Relaxed structures from a DFT study of these cases:
- an O vacancy with added H near the interface of amorphous SiO2 on amorphous InGaZnO4
- an O vacancy near the interface of amorphous SiO2 on amorphous InGaZnO4

They can include metastable forms and reference structures, such as a clean host or a free molecule. Learned potentials proposed many of the starting structures, and made any amorphous part.

A periodic cell (Ga20HIn20O149Si35Zn20, charge -1), relaxed in r2SCAN:
245
Lattice="11 0 0 0 11 0 0 0 26.3236" pbc="T T T"
O 6.255 4.597 0.116
O 7.648 10.115 0.073
O 4.706 10.514 0.057
Si 9.265 10.049 0.217
O 1.006 7.608 0.332
O 6.819 1.902 0.359
O 4.355 2.772 0.546
Zn 8.78 2.061 0.633
Ga 6.274 0.172 0.732
O 9.912 0.486 0.683
O 1.689 2.611 0.656
Zn 0.051 5.568 0.74
In 4.94 6.495 0.656
O 2.015 10.5 0.829
O 9.15 5.995 1.142
O 9.715 8.921 1.31
In 0.859 0.921 1.666
O 6.232 7.783 1.744
Zn 3.133 3.561 1.827
O 8.929 3.164 2.213
Ga 0.385 8.553 2.214
O 0.778 4.838 2.335
In 8.233 7.395 2.306
O 4.266 5.338 2.433
O 6.311 10.94 2.553
Zn 5.225 9.123 2.781
O 2.084 8.142 2.88
Ga 10.515 3.64 2.983
O 0.547 10.242 3.141
O 5.977 2.899 3.157
O 3.794 10.407 3.166
O 0.278 2.009 3.316
O 3.089 2.381 3.335
O 10.386 7.362 3.301
Zn 3.442 6.863 3.528
In 4.848 1.161 3.646
Zn 7.768 2.406 3.563
Ga 5.577 4.633 3.604
O 7.123 5.686 3.894
Ga 2.273 9.783 3.905
O 7.916 8.62 4.033
Zn 0.581 5.945 4.063
O 4.936 7.89 4.336
Zn 7.261 10.402 4.277
O 8.538 0.837 4.465
O 10.238 4.465 4.651
In 10.698 0.593 4.756
O 2.312 6.107 4.91
Ga 2.59 2.223 5.077
Zn 6.663 7.291 5.073
In 9.741 8.28 5.073
O 1.876 0.531 5.238
O 4.852 4.748 5.349
O 5.657 10.796 5.359
In 8.336 4.938 5.533
O 7.298 3.12 5.628
O 2.588 9.003 5.599
O 4.418 2.088 5.665
Zn 4.701 9.008 5.935
O 10.766 9.83 5.889
O 8.521 6.926 6.124
O 0.129 6.991 6.138
O 1.936 3.56 6.194
Ga 3.205 5.016 6.193
O 10.274 1.846 6.406
Zn 10.947 3.675 6.422
Ga 1.857 7.526 6.45
In 8.12 1.363 6.565
Ga 5.605 3.482 6.603
Ga 4.74 0.685 6.916
O 6.154 7.863 6.986
O 8.241 10.333 7.106
In 2 10.476 7.163
O 9.498 4.739 7.393
O 3.009 6.402 7.383
O 6.154 1.642 7.649
O 6.651 4.843 7.622
Ga 9.996 6.616 7.603
O 4.247 10.012 7.581
Zn 10.09 9.848 7.741
O 3.007 1.222 7.797
O 4.075 3.929 7.808
Ga 7.522 8.787 7.814
O 1.594 8.607 8.152
Ga 2.548 2.89 8.312
Zn 5.734 6.524 8.395
O 9.235 8.16 8.391
O 0.419 0.014 8.512
Zn 10.479 1.681 8.458
O 8.591 2.203 8.493
Ga 7.982 3.969 8.629
O 0.702 3.242 8.682
O 0.373 6.152 8.831
In 2.336 6.918 9.352
Ga 6.59 1.387 9.501
O 4.393 7.572 9.505
O 6.858 9.205 9.491
Ga 10.845 4.609 9.637
Zn 4.829 4.043 9.749
In 4.724 9.585 9.671
O 6.606 3.25 9.903
O 8.999 4.779 9.981
Zn 1 9.592 9.973
O 5.023 0.586 10.067
O 3.159 2.916 10.149
O 6.39 6.131 10.404
O 3.569 5.469 10.541
O 7.743 0.708 10.783
In 8.399 9.639 10.798
O 2.825 10.064 10.782
O 10.375 10.281 10.849
In 3.226 1.065 11.076
O 1.452 7.918 11.063
Ga 8.011 5.809 11.216
O 0.617 4.891 11.302
Ga 4.843 6.683 11.287
O 9.875 2.444 11.405
Zn 2.438 4.168 11.47
O 9.067 7.238 11.645
Ga 10.685 0.831 11.835
In 7.832 2.635 11.752
O 1.365 1.569 12.024
O 4.819 8.439 12.039
In 0.206 6.842 12.315
O 5.813 2.488 12.382
Zn 10.664 3.773 12.596
O 7.696 4.599 12.571
In 2.763 8.869 12.706
O 7.647 9.449 12.73
O 4.667 5.683 13.051
O 3.695 1.103 13.154
O 10.019 0.006 13.413
O 2.566 4.123 13.425
O 2.27 6.815 13.366
Zn 8.592 7.892 13.488
Ga 5.842 9.172 13.472
O 6.043 0.105 13.637
Zn 8.011 0.182 13.641
Si 5.223 1.514 13.572
O 10.338 5.44 13.638
O 10.484 8.334 13.684
O 1.453 10.085 13.776
In 6.065 4.195 13.893
Si 3.214 5.585 13.863
O 8.329 2.075 13.989
In 2.001 2.041 14.052
O 10.96 2.667 14.149
Si 10.915 9.824 14.147
O 6.771 7.775 14.393
O 4.2 9.192 14.502
O 5.246 2.506 14.824
Si 9.563 2.519 14.969
Si 9.859 5.428 15.181
O 8.752 6.615 15.395
O 9.195 3.998 15.546
O 6.428 5.318 15.518
O 3.512 5.63 15.457
Si 7.11 6.733 15.609
O 10.42 9.968 15.703
O 2.139 2.027 16.05
Si 4.196 9.723 16.046
O 0.13 5.71 16.126
O 9.843 1.512 16.198
O 5.472 10.697 16.226
O 2.872 10.537 16.447
O 7.978 10.799 16.488
Si 9.59 10.981 16.649
Si 3.692 5.16 17.002
O 6.786 7.409 17.041
O 4.471 3.769 17.074
O 4.393 8.537 17.117
Si 6.59 0.25 17.231
Si 2.588 0.979 17.16
O 6.412 1.847 17.457
O 2.195 5.029 17.63
Si 0.676 5.58 17.629
O 4.566 6.162 17.941
Si 5.404 7.539 17.882
O 3.897 1.437 18.023
Si 5.044 2.579 17.977
O 10.034 10.721 18.174
O 1.455 0.737 18.285
O 0.665 7.076 18.269
O 10.694 4.623 18.496
O 6.505 10.553 18.683
Si 0.046 0.662 19.03
O 10.311 2.088 19.088
O 5.88 8.098 19.341
O 5.371 3.197 19.453
O 2.689 8.152 19.642
Si 10.431 3.561 19.689
Si 1.218 7.465 19.725
Si 6.011 9.635 19.904
O 3.134 4.185 20.413
O 4.498 9.965 20.406
O 0.264 0.109 20.528
O 9.078 3.852 20.529
O 0.239 8.501 20.488
O 1.317 6.12 20.6
O 0.666 3.587 20.727
Si 4.705 3.977 20.691
Si 3.415 8.883 20.906
O 5.328 5.462 20.957
Si 1.775 4.672 21.114
O 6.985 9.902 21.162
Si 0.672 9.799 21.37
O 2.259 9.695 21.695
O 4.058 7.711 21.833
O 4.863 3.13 22.057
Si 8.784 4.216 22.074
O 8.701 5.826 22.142
Si 5.048 6.479 22.187
O 6.453 1.174 22.464
O 7.383 3.627 22.615
O 6.451 7.126 22.643
Si 6.959 10.651 22.63
O 1.926 4.796 22.711
O 10.947 9.824 22.796
Si 6.123 2.658 22.956
O 9.989 3.725 23.027
O 8.843 8.267 22.963
Si 8.004 6.904 23.102
O 8.509 10.806 23.151
O 4.362 5.621 23.413
Si 9.529 9.616 23.511
O 6.051 9.891 23.681
Si 2.889 5.141 23.946
O 5.748 2.812 24.516
O 0.652 2.486 24.622
Si 10.457 3.587 24.572
O 2.336 6.454 24.748
O 7.93 6.546 24.655
O 2.902 3.804 24.873
O 2.785 0.962 25.123
In 5.971 8.474 25.117
O 9.864 9.544 25.105
O 10.793 5.004 25.271
O 2.908 9.038 25.306
Si 2.104 2.446 25.402
O 9.076 3.148 25.386
In 8.26 5.03 25.932
Si 2.634 7.537 25.931
H 0.373 7.966 25.999
Si 3.118 10.58 25.991
Si 5.725 3.047 26.138

A periodic cell (Ga20HIn20O149Si35Zn20, charge -1), relaxed in r2SCAN:
245
Lattice="11 0 0 0 11 0 0 0 26.3236" pbc="T T T"
O 7.7 9.734 0
O 6.789 1.234 0.147
O 4.56 10.278 0.091
Si 9.302 9.9 0.168
O 6.415 3.852 0.344
Zn 8.566 1.847 0.61
O 4.414 2.209 0.628
O 1.031 7.531 0.552
O 9.788 0.388 0.659
O 1.625 2.463 0.657
Zn 10.886 5.96 0.687
O 1.902 10.415 0.825
In 4.642 7.365 0.877
Ga 6.245 10.502 0.892
O 8.945 6.13 1.197
O 9.779 8.895 1.342
H 6.296 3.765 1.36
In 0.64 0.806 1.571
O 6.123 8.607 1.853
O 8.741 3.196 2.043
Ga 0.564 8.581 2.138
Zn 1.999 3.613 2.18
O 0.566 4.876 2.238
In 8.138 7.676 2.26
O 4.491 5.908 2.422
O 6.298 0.267 2.612
In 4.637 1.698 2.679
O 6.017 3.354 2.863
Ga 10.251 3.711 2.914
O 2.258 8.45 2.946
O 0.208 2.14 3.13
O 0.478 10.326 3.155
O 3.708 10.887 3.218
O 10.555 7.439 3.291
Zn 5.103 9.585 3.377
O 3.11 2.902 3.466
Zn 7.611 2.522 3.576
Ga 5.596 5.016 3.578
Zn 3.458 7.101 3.615
O 7.198 5.962 3.902
O 8.021 8.835 4.018
Ga 2.247 10.073 3.955
Zn 0.544 5.971 4.099
Zn 7.268 10.614 4.275
O 8.56 1.02 4.446
O 4.97 8.006 4.507
O 10.163 4.529 4.595
In 10.724 0.764 4.712
O 2.302 6.179 4.848
In 9.871 8.425 4.989
Zn 6.788 7.551 5.114
O 1.863 0.685 5.16
Ga 2.836 2.26 5.197
O 4.901 4.886 5.317
O 4.675 2.13 5.526
O 7.334 3.245 5.53
O 5.781 10.54 5.508
In 8.315 5.115 5.582
O 2.61 9.164 5.62
O 10.795 9.997 5.893
Ga 3.242 5.148 6.131
O 0.178 7.106 6.13
O 8.611 7.125 6.116
O 2.019 3.67 6.19
Zn 4.702 8.931 6.211
O 10.338 1.978 6.379
Zn 0.008 3.801 6.389
Ga 5.638 3.553 6.512
Ga 1.878 7.675 6.45
In 8.197 1.496 6.556
Ga 4.905 0.681 6.755
O 6.251 7.907 7.077
O 8.32 10.496 7.223
In 2.051 10.606 7.164
O 3.065 6.543 7.319
O 9.573 4.88 7.358
O 3.066 1.415 7.465
O 6.237 1.677 7.612
O 6.751 4.908 7.552
Ga 10.049 6.76 7.597
O 4.233 10.142 7.673
O 4.162 4.032 7.767
Ga 7.6 8.915 7.83
Zn 10.168 9.978 7.758
Ga 2.605 3 8.221
O 1.626 8.707 8.162
Zn 10.556 1.792 8.438
Zn 5.852 6.569 8.446
O 9.307 8.287 8.439
O 0.521 0.147 8.535
O 8.685 2.32 8.467
O 0.764 3.357 8.636
Ga 8.023 4.038 8.62
O 0.425 6.257 8.824
In 2.392 6.981 9.325
Ga 6.606 1.416 9.461
O 4.436 7.611 9.506
O 6.887 9.235 9.512
Ga 10.887 4.702 9.595
Zn 4.86 4.065 9.709
In 4.77 9.629 9.717
O 6.641 3.289 9.865
O 9.044 4.847 9.957
Zn 1.06 9.628 9.971
O 5.044 0.647 10.069
O 3.183 2.928 10.068
O 6.431 6.154 10.403
O 3.599 5.486 10.506
O 7.785 0.738 10.719
In 8.46 9.659 10.769
O 2.869 10.106 10.803
O 10.428 10.312 10.82
In 3.26 1.114 11.083
O 1.509 7.946 11.068
Ga 8.055 5.836 11.217
O 0.643 4.92 11.279
Ga 4.867 6.694 11.275
O 9.908 2.466 11.387
Zn 2.455 4.173 11.41
O 9.115 7.259 11.643
In 7.861 2.644 11.714
Ga 10.724 0.858 11.81
O 1.397 1.614 12.012
O 4.856 8.45 12.03
In 0.253 6.854 12.308
O 5.841 2.487 12.356
O 7.73 4.602 12.544
Zn 10.703 3.786 12.578
In 2.796 8.884 12.706
O 7.685 9.463 12.697
O 4.693 5.68 13.023
O 3.722 1.121 13.158
O 10.058 0.019 13.382
O 2.588 4.111 13.372
O 2.301 6.811 13.363
Zn 8.641 7.921 13.478
Ga 5.879 9.176 13.46
O 6.067 0.1 13.622
Zn 8.041 0.184 13.598
Si 5.26 1.516 13.558
O 10.361 5.448 13.624
O 10.531 8.35 13.673
Si 3.238 5.566 13.83
O 1.49 10.114 13.772
O 8.348 2.064 13.943
In 6.103 4.193 13.864
In 2.017 2.043 14.053
O 10.975 2.673 14.145
Si 10.95 9.845 14.131
O 6.833 7.802 14.388
O 4.224 9.175 14.483
O 5.311 2.504 14.81
Si 9.566 2.509 14.942
Si 9.873 5.403 15.164
O 3.53 5.56 15.425
O 8.793 6.61 15.408
O 9.166 3.986 15.499
O 6.449 5.334 15.475
Si 7.148 6.737 15.594
O 10.434 9.982 15.68
Si 4.204 9.685 16.033
O 2.132 1.978 16.053
O 0.154 5.593 16.118
O 9.817 1.506 16.183
O 5.478 10.661 16.221
O 2.879 10.492 16.441
O 7.982 10.755 16.503
Si 9.591 10.971 16.639
O 4.541 3.703 17.036
Si 3.719 5.067 16.961
O 6.789 7.384 17.031
O 4.388 8.481 17.085
Si 6.591 0.185 17.246
Si 2.588 0.928 17.161
O 6.425 1.779 17.507
O 2.229 4.856 17.586
Si 0.724 5.441 17.608
Si 5.389 7.472 17.849
O 4.557 6.095 17.901
O 3.894 1.395 18.021
Si 5.053 2.524 17.986
O 0.779 6.939 18.224
O 10.039 10.691 18.158
O 1.47 0.666 18.3
O 10.735 4.537 18.522
O 6.471 10.456 18.679
Si 0.058 0.594 19.041
O 10.349 2.027 19.117
O 5.838 7.995 19.325
O 5.327 3.167 19.461
Si 10.448 3.494 19.728
Si 1.265 7.356 19.691
O 2.745 8.023 19.653
Si 5.992 9.52 19.893
O 0.242 8.433 20.314
O 0.24 0.023 20.54
O 9.074 3.764 20.539
O 3.102 4.148 20.5
O 4.5 9.864 20.45
Si 4.673 3.901 20.73
O 1.293 6.071 20.663
O 0.646 3.541 20.81
Si 3.407 8.782 20.934
O 5.315 5.37 21.043
O 7.008 9.725 21.127
Si 1.746 4.631 21.214
Si 0.625 9.659 21.304
O 2.206 9.575 21.673
O 4.027 7.622 21.894
O 4.837 2.994 22.055
Si 8.745 4.118 22.08
O 8.611 5.731 22.11
Si 4.996 6.384 22.263
O 6.492 1.035 22.351
O 7.356 3.479 22.591
Si 6.937 10.501 22.576
O 10.825 9.503 22.672
O 1.893 4.758 22.816
O 6.393 7.046 22.751
Si 6.116 2.486 22.903
O 9.943 3.688 23.07
O 8.469 10.573 23.139
Si 7.912 6.627 23.238
O 8.727 8.006 23.392
O 4.316 5.549 23.499
Si 9.502 9.414 23.556
O 5.934 9.813 23.592
Si 2.861 5.066 24.069
O 5.695 2.555 24.469
O 0.624 2.46 24.622
Si 10.35 3.471 24.625
O 7.674 5.939 24.644
O 2.292 6.319 24.942
In 6.007 8.314 24.931
O 2.922 3.693 24.956
O 2.713 0.873 25.115
O 10.007 9.562 25.082
O 2.64 9.028 25.169
Si 2.061 2.356 25.405
O 8.993 2.901 25.364
O 10.554 4.858 25.448
Si 2.399 7.602 25.96
Si 2.999 10.467 25.963
Si 5.731 2.409 26.074
In 8.303 4.769 26.159

A periodic cell (Ga20In20O149Si35Zn20, charge +2), relaxed in HSE06:
244
Lattice="11 0 0 0 11 0 0 0 26.3236" pbc="T T T"
O 4.874 10.326 0.021
Si 9 9.935 0.114
O 6.013 2.029 0.317
O 1.131 7.587 0.286
O 7.767 8.889 0.33
O 8.204 0.365 0.375
Zn 8.816 2.157 0.56
In 4.64 5.826 0.652
Ga 6.268 0.339 0.815
Zn 0.144 5.769 0.785
O 9.163 6.008 0.804
O 5.203 7.727 0.851
O 2.14 10.318 0.894
O 2.384 2.356 1.006
O 10.09 9.426 1.196
In 8.861 7.704 1.822
Ga 0.927 8.774 1.835
O 8.829 3.072 2.194
O 0.738 4.637 2.305
In 1.932 0.849 2.403
Zn 2.514 3.797 2.437
O 6.12 10.646 2.448
O 4.081 5.061 2.474
Zn 4.782 9.066 2.451
O 2.551 8.19 2.738
O 10.756 7.401 2.932
Ga 10.444 3.425 2.974
O 0.207 1.788 3.166
O 5.832 2.569 3.157
O 0.797 10.126 3.208
O 3.576 10.655 3.26
O 8.076 8.468 3.522
Zn 7.709 2.325 3.588
O 2.926 2.352 3.656
Ga 5.418 4.278 3.666
Zn 3.546 6.808 3.728
O 6.872 5.364 3.814
Zn 7.378 10.204 3.923
In 4.968 0.941 4.094
Zn 0.529 5.81 4.055
O 5.048 7.971 4.108
Ga 2.335 9.559 4.091
O 8.524 0.707 4.349
O 10.154 4.351 4.562
Zn 6.744 7.217 4.582
In 10.639 0.47 4.715
O 2.309 5.9 4.844
In 9.797 8.068 4.773
O 6.038 10.596 5.276
O 1.74 0.391 5.435
Ga 2.539 2.037 5.433
O 4.665 4.397 5.357
O 7.225 2.966 5.544
In 8.169 4.843 5.471
O 8.377 6.869 5.649
O 2.732 8.799 5.665
O 10.561 9.657 5.71
O 4.292 1.748 5.963
O 0.106 6.833 5.989
Zn 4.953 9.09 6.018
Ga 3.115 4.863 6.272
O 10.148 1.715 6.367
O 1.798 3.461 6.369
Zn 10.777 3.546 6.391
In 7.991 1.178 6.475
Ga 1.816 7.397 6.473
Ga 5.56 3.354 6.696
O 6.156 7.872 7.039
O 9.387 4.716 7.256
In 2.003 10.336 7.281
O 2.969 6.291 7.384
O 8.236 10.372 7.414
O 6.596 4.781 7.515
Ga 10.048 6.475 7.543
O 6.124 1.694 7.636
Zn 10.083 9.639 7.611
O 4.167 10.036 7.637
Ga 4.48 0.844 7.74
O 3.978 3.803 7.869
Ga 7.492 8.768 7.901
O 1.445 8.456 8.031
O 2.688 1.21 8.093
O 9.176 7.955 8.166
Zn 10.355 1.52 8.435
Zn 5.658 6.549 8.384
O 8.48 2.173 8.461
Ga 2.332 2.957 8.45
O 0.313 10.833 8.486
Ga 7.917 3.972 8.593
O 0.393 5.983 8.74
O 0.495 3.136 8.808
Ga 6.726 1.483 9.445
In 2.243 6.929 9.366
O 4.278 7.606 9.494
O 6.862 9.149 9.615
O 4.956 0.675 9.719
Ga 10.739 4.568 9.719
Zn 4.755 4.038 9.82
In 4.747 9.56 9.811
O 6.569 3.313 9.889
O 8.91 4.891 9.877
Zn 0.85 9.699 10.107
O 3.06 2.977 10.227
O 6.28 6.141 10.358
O 3.465 5.509 10.536
O 2.801 10.121 10.783
O 7.607 0.774 10.864
In 8.306 9.786 10.946
O 10.248 10.472 10.9
O 1.316 7.998 11.009
In 3.106 1.115 11.061
Ga 7.917 5.857 11.17
O 0.498 4.987 11.343
Ga 4.753 6.715 11.269
O 9.752 2.583 11.462
Zn 2.32 4.254 11.511
O 8.98 7.26 11.674
In 7.726 2.672 11.847
Ga 10.562 0.985 11.944
O 1.27 1.649 12.038
O 4.771 8.519 11.984
O 5.685 2.544 12.308
In 0.11 6.945 12.343
O 7.602 4.665 12.545
Zn 10.521 3.924 12.677
In 2.697 8.947 12.716
O 7.599 9.534 12.859
O 4.577 5.746 13.015
O 3.594 1.174 13.103
O 2.206 6.904 13.289
O 2.473 4.21 13.444
O 9.92 0.1 13.486
Si 5.122 1.575 13.511
Zn 8.513 7.916 13.518
Ga 5.768 9.228 13.473
O 5.936 0.174 13.613
O 10.399 8.437 13.696
O 1.369 10.161 13.727
O 10.346 5.57 13.754
Si 3.126 5.676 13.829
Zn 7.903 0.228 13.929
In 5.966 4.265 13.867
In 1.911 2.127 14.046
O 8.23 2.164 14.039
O 10.857 2.739 14.152
Si 10.848 9.916 14.165
O 6.622 7.753 14.316
O 4.085 9.279 14.441
O 5.165 2.568 14.75
Si 9.475 2.626 14.998
Si 9.786 5.539 15.269
O 3.408 5.765 15.413
O 8.649 6.714 15.382
O 6.371 5.335 15.497
O 9.121 4.102 15.57
Si 6.999 6.771 15.56
O 10.44 10.085 15.746
O 1.997 2.048 16.028
Si 4.057 9.745 16.01
O 9.763 1.638 16.238
O 5.412 10.602 16.223
O 10.959 5.815 16.332
O 7.937 10.877 16.292
O 2.781 10.598 16.468
Si 9.544 0.093 16.627
O 4.388 3.791 16.862
Si 3.613 5.178 16.907
O 6.64 7.482 16.956
O 4.176 8.482 16.99
Si 6.554 0.259 17.12
Si 2.458 1.041 17.166
O 6.311 1.843 17.29
O 2.15 4.956 17.568
Si 0.642 5.483 17.74
Si 4.968 2.627 17.786
Si 5.242 7.555 17.761
O 4.474 6.149 17.878
O 3.791 1.533 17.97
O 9.855 10.883 18.184
O 1.309 0.849 18.303
O 10.781 4.41 18.59
O 0.675 6.851 18.598
O 6.636 10.599 18.591
Si 10.942 0.648 19.116
O 5.395 3.349 19.179
O 5.711 8.176 19.185
O 10.265 2.044 19.584
O 2.694 8.213 19.617
Si 5.921 9.7 19.706
Si 10.595 3.568 19.939
Si 1.419 7.27 19.941
O 4.414 10.217 20.062
O 0.178 10.772 20.442
Si 4.964 4.021 20.55
O 5.125 5.636 20.67
Si 3.453 9.111 20.73
O 1.948 5.988 20.792
O 0.415 8.154 20.845
O 0.908 3.57 20.881
O 3.417 3.72 20.857
O 9.445 4.254 20.891
O 6.756 9.724 21.077
Si 2.112 4.487 21.364
Si 0.726 9.638 21.423
O 4.362 8.1 21.618
O 5.866 3.378 21.708
O 2.324 9.809 21.651
Si 5.154 6.73 21.843
O 6.719 6.976 22.173
O 6.282 0.878 22.532
Si 9.184 3.994 22.454
Si 6.891 10.373 22.546
O 8.208 2.733 22.633
Si 6.63 2.425 22.715
O 8.49 10.527 22.773
O 10.998 9.725 22.854
O 2.259 4.675 23.008
O 4.408 6.148 23.199
O 9.005 7.962 23.212
O 10.542 3.698 23.256
O 8.517 5.311 23.253
Si 7.857 6.841 23.275
Si 9.527 9.5 23.422
Si 2.905 5.941 23.745
O 6.258 9.5 23.735
O 1.848 7.194 23.818
O 6.213 2.908 24.202
Si 10.943 3.725 24.818
O 7.188 6.793 24.773
O 9.655 9.866 24.992
O 1.119 2.611 25.054
O 2.979 0.758 25.237
O 3.054 8.942 25.26
O 3.852 3.235 25.427
O 0.414 5.13 25.358
Si 2.151 7.603 25.37
O 3.156 6.18 25.459
In 6.046 8.551 25.48
Si 5.475 3.094 25.591
O 9.447 3.404 25.575
Si 2.545 2.248 25.728
In 8.118 5.101 25.658
Si 3.24 10.369 26.035
O 6.058 4.551 26.152

A periodic cell (Ga20In20O149Si35Zn20, charge +1, net moment 1 μB), relaxed in HSE06:
244
Lattice="11 0 0 0 11 0 0 0 26.3236" pbc="T T T"
Si 8.984 9.967 0.131
O 4.874 10.245 0.08
O 1.102 7.58 0.268
O 7.772 8.903 0.346
O 8.173 0.39 0.411
O 5.745 1.974 0.375
Zn 8.924 2.146 0.568
Zn 0.163 5.699 0.673
In 4.575 5.855 0.681
Ga 6.247 0.337 0.815
O 9.248 6.026 0.797
O 2.321 2.332 0.909
O 5.222 7.724 0.903
O 2.136 10.279 0.89
O 10.091 9.463 1.202
In 8.894 7.702 1.808
Ga 0.921 8.779 1.817
O 8.836 3.081 2.207
Zn 2.509 3.771 2.344
O 0.756 4.654 2.295
In 1.932 0.847 2.361
Zn 4.81 9.067 2.425
O 4.033 5.083 2.53
O 6.123 10.669 2.471
O 2.541 8.172 2.729
Ga 10.457 3.453 2.958
O 10.773 7.447 2.971
O 0.223 1.812 3.156
O 5.835 2.587 3.189
O 0.807 10.143 3.204
O 3.576 10.652 3.253
O 8.079 8.473 3.507
Zn 7.71 2.341 3.578
O 2.939 2.352 3.6
Ga 5.396 4.293 3.665
Zn 3.553 6.804 3.72
O 6.856 5.375 3.812
Zn 7.397 10.215 3.91
Zn 0.557 5.849 4
In 4.976 0.934 4.077
O 5.034 8.003 4.138
Ga 2.343 9.538 4.058
O 8.528 0.727 4.346
Zn 6.745 7.233 4.543
O 10.173 4.387 4.552
In 10.647 0.495 4.701
In 9.793 8.086 4.778
O 2.295 5.969 4.891
O 6.075 10.627 5.292
O 1.721 0.441 5.444
Ga 2.541 2.067 5.379
O 4.653 4.415 5.367
In 8.191 4.864 5.436
O 7.231 3 5.563
O 8.36 6.889 5.649
O 2.693 8.839 5.672
O 10.515 9.697 5.716
O 4.279 1.755 5.948
O 0.089 6.87 6.019
Zn 4.976 9.107 6.005
O 1.8 3.474 6.349
Ga 3.107 4.882 6.28
O 10.132 1.744 6.356
Zn 10.777 3.571 6.365
In 7.974 1.18 6.454
Ga 1.814 7.408 6.471
Ga 5.564 3.377 6.691
O 6.15 7.894 7.063
O 9.378 4.735 7.256
In 1.997 10.357 7.26
O 2.963 6.304 7.404
O 8.214 10.411 7.475
O 6.115 1.717 7.629
O 6.57 4.801 7.551
Ga 10.04 6.495 7.552
Zn 10.064 9.67 7.613
O 4.175 10.048 7.621
Ga 4.479 0.857 7.72
O 3.969 3.809 7.872
Ga 7.487 8.783 7.917
O 2.696 1.204 8.131
O 1.462 8.48 8.056
O 9.172 7.978 8.181
Zn 10.351 1.541 8.403
Ga 2.336 2.956 8.447
Zn 5.663 6.547 8.385
O 8.473 2.185 8.458
O 0.309 10.855 8.477
Ga 7.917 3.985 8.586
O 0.502 3.149 8.802
O 0.382 6.006 8.759
Ga 6.742 1.485 9.43
In 2.25 6.933 9.37
O 4.289 7.606 9.504
O 6.859 9.136 9.638
O 4.972 0.674 9.713
Ga 10.744 4.575 9.716
Zn 4.762 4.04 9.81
In 4.747 9.566 9.786
O 6.574 3.311 9.899
O 8.913 4.882 9.886
Zn 0.864 9.683 10.071
O 3.066 2.98 10.231
O 6.288 6.14 10.374
O 3.472 5.513 10.543
O 2.81 10.117 10.775
O 7.619 0.774 10.857
In 8.314 9.787 10.941
O 10.265 10.444 10.901
In 3.115 1.111 11.044
O 1.331 7.995 11.025
Ga 7.923 5.85 11.179
O 0.506 4.978 11.345
Ga 4.761 6.717 11.274
O 9.763 2.567 11.467
Zn 2.332 4.254 11.514
O 8.99 7.25 11.68
In 7.735 2.672 11.835
Ga 10.576 0.966 11.932
O 1.281 1.634 12.04
O 4.77 8.512 11.999
O 5.702 2.542 12.324
In 0.119 6.935 12.344
O 7.612 4.658 12.554
Zn 10.538 3.905 12.677
In 2.702 8.939 12.711
O 7.604 9.532 12.858
O 4.585 5.738 13.023
O 3.605 1.167 13.093
O 2.213 6.895 13.308
O 2.479 4.202 13.448
O 9.93 0.091 13.48
Si 5.127 1.572 13.518
Zn 8.518 7.913 13.516
Ga 5.772 9.225 13.478
O 5.945 0.172 13.626
O 10.345 5.555 13.746
O 10.406 8.426 13.697
O 1.378 10.15 13.736
Si 3.136 5.664 13.84
Zn 7.912 0.227 13.919
In 5.972 4.257 13.871
In 1.926 2.114 14.05
O 8.243 2.157 14.044
O 10.873 2.731 14.162
Si 10.855 9.906 14.162
O 6.635 7.753 14.325
O 4.094 9.283 14.45
O 5.15 2.568 14.757
Si 9.489 2.615 15.003
Si 9.796 5.529 15.265
O 3.429 5.737 15.422
O 8.661 6.703 15.387
O 6.383 5.329 15.499
O 9.134 4.092 15.575
Si 7.011 6.766 15.566
O 10.438 10.071 15.74
O 2.026 2.046 16.035
Si 4.071 9.745 16.019
O 9.775 1.623 16.24
O 5.423 10.605 16.237
O 10.983 5.807 16.31
O 7.942 10.87 16.313
O 2.798 10.599 16.482
Si 9.55 0.079 16.631
O 4.413 3.789 16.914
Si 3.628 5.172 16.927
O 6.653 7.474 16.964
O 4.192 8.477 16.991
Si 6.562 0.255 17.144
Si 2.477 1.042 17.181
O 6.322 1.84 17.314
O 2.159 4.967 17.577
Si 0.646 5.486 17.732
Si 4.989 2.624 17.839
Si 5.255 7.555 17.772
O 4.487 6.152 17.888
O 3.804 1.533 17.999
O 9.876 10.853 18.181
O 1.321 0.84 18.307
O 10.782 4.405 18.562
O 0.652 6.863 18.575
O 6.63 10.597 18.614
Si 10.947 0.641 19.114
O 5.44 3.328 19.236
O 5.718 8.178 19.193
O 10.252 2.038 19.535
O 2.665 8.216 19.61
Si 5.908 9.7 19.731
Si 10.587 3.557 19.912
Si 1.384 7.279 19.93
O 4.391 10.206 20.057
O 0.168 10.788 20.454
Si 4.967 4.034 20.587
O 5.146 5.648 20.688
Si 3.426 9.106 20.732
O 0.909 3.542 20.839
O 3.402 3.751 20.789
O 9.44 4.235 20.849
O 1.893 5.984 20.765
O 0.38 8.168 20.828
O 6.725 9.726 21.107
Si 2.091 4.484 21.33
Si 0.699 9.641 21.433
O 4.326 8.093 21.616
O 2.299 9.805 21.651
O 5.788 3.412 21.813
Si 5.135 6.736 21.875
O 6.674 7.045 22.228
Si 9.178 4.042 22.43
O 6.284 0.911 22.491
O 8.187 2.789 22.628
Si 6.876 10.403 22.567
Si 6.622 2.448 22.764
O 8.481 10.555 22.765
O 10.975 9.724 22.863
O 2.244 4.656 22.964
O 8.527 5.383 23.115
O 10.541 3.759 23.225
O 4.362 6.135 23.199
Si 7.837 6.848 23.308
O 8.964 8.003 23.27
Si 9.501 9.53 23.445
Si 2.863 5.904 23.753
O 1.805 7.165 23.808
O 6.243 9.585 23.791
O 6.242 2.821 24.287
O 1.174 2.446 24.83
Si 0.047 3.629 24.761
O 7.162 6.778 24.798
O 9.636 9.938 25.005
O 3.027 0.673 25.22
O 3.782 3.183 25.275
O 3.053 8.902 25.252
O 0.676 4.965 25.35
Si 2.126 7.583 25.353
O 3.136 6.187 25.454
In 6.068 8.509 25.486
Si 2.539 2.171 25.627
Si 5.378 3.062 25.603
O 9.694 3.251 25.616
In 8.051 4.985 25.794
Si 3.258 10.311 26.044
O 5.859 4.515 26.207
